compound  symmetry  theory  result
monoclinic Hf4In5Zn2  P2/m  DFT (r2SCAN)  ρλ along the worst axis 64.6 ×10⁻¹⁶ Ω m²
tetragonal AuCuHf4  P4/mmm  DFT (r2SCAN)  400–700 nm absorption cross section per volume of a sphere in water in the small-particle limit 12 μm²/μm³; 700–1350 nm absorption cross section per volume of a sphere in water in the small-particle limit 5.3 μm²/μm³
trigonal EuO6RhTe  P-31c  DFT (r2SCAN)  calculated VBM-to-CBM gap of the insulating spin channel 2.69 eV
tetragonal CaLa2Pd9  P4/mmm  DFT (r2SCAN)  calculated band gap 0.00 eV
orthorhombic CaGe2Rh  Cmcm  DFT (r2SCAN)  real part of the relative permittivity at 633 nm -4.0; imaginary part of the relative permittivity at 633 nm 13
triclinic C4H6N2O4S  P-1  r2SCAN+SOC  spin splitting of the valence band 0.00 meV; coefficient α of the SOC-induced valence-band spin splitting 0.00 eV Å; SOC-induced conduction-band spin splitting 0.00 meV; conduction-band spin-splitting coefficient α 0.00 eV Å
monoclinic Fe2NbNi8  C2/m  DFT (r2SCAN)  saturation magnetisation μ_0M_s 0.89 T; spin polarisation at the Fermi level -40 %
hexagonal BiC2SY4  P-6m2  DFT (r2SCAN)  average partial charge on yttrium by Bader partitioning 1.79 e; average partial charge on carbon by Bader partitioning -2.32 e; average partial charge on bismuth by Bader partitioning -1.05 e; average partial charge on sulfur by Bader partitioning -1.48 e
monoclinic CsP2ScSe7  C2  r2SCAN+rVV10  Cs 5p electron count per atom (filled states) 6.0; barycentre of the filled part of the Cs 5p band referenced to the valence band edge Ev -7.63 eV; Sc 3d electron count per atom (filled states) 1.6; barycentre of the filled part of the Sc 3d band referenced to the valence band edge Ev -1.89 eV; P 3p electron count per atom (filled states) 2.9; Se 4p electron count per atom (filled states) 4.5
rhombohedral AlMg2Pt4Y  R-3m  DFT (r2SCAN)  first-neighbor distance r(Pt–Al) 2.48 Å; first-neighbor distance r(Mg–Pt) 2.65 Å; first-neighbor distance r(Y–Pt) 2.96 Å
hexagonal Ba3Ca2Sb3  P6_3/mcm  r2SCAN+rVV10  absolute value of the nuclear quadrupole coupling constant of calcium 0.033 MHz; max. NQR freq. (Ca) 0.007 MHz; antimony electric field gradient (Vzz) -13.0 ×10²¹ V/m²; asymmetry parameter of the electric field gradient at Sb 0.45; absolute value of the nuclear quadrupole coupling constant of antimony 171 MHz; max. NQR freq. (Sb) 49.4 MHz
orthorhombic I5PtRb2  Cmmm  r2SCAN+rVV10  hyperbolic spectral bandwidth Δ(ħω) 1.59 eV; average interband ε₂ between 800 and 2500 nm 0.14
hexagonal AuCaGa  P-6m2  DFT (r2SCAN)  calcium electric field gradient (Vzz) -0.51 ×10²¹ V/m²; asymmetry parameter of the electric field gradient at Ca 0.00; absolute value of the nuclear quadrupole coupling constant of calcium 0.507 MHz; max. NQR freq. (Ca) 0.109 MHz; gallium electric field gradient (Vzz) 11.7 ×10²¹ V/m²; asymmetry parameter of the electric field gradient at Ga 0.00
monoclinic ordered Hf0.4Zr0.6  C2/c  DFT (r2SCAN)  Hf 5d electron count per atom (filled states) 3.0; EF-referenced center of mass of the occupied Hf 5d partial DOS -1.63 eV; Zr 4d electron count per atom (filled states) 3.1; EF-referenced center of mass of the occupied Zr 4d partial DOS -1.64 eV
monoclinic Ga2Na2Se3Te  C2  hybrid DFT (HSE06)  calculated band gap 2.69 eV
triclinic C16H15NO8  P-1  r2SCAN+rVV10  electron band mass 3.00 mₑ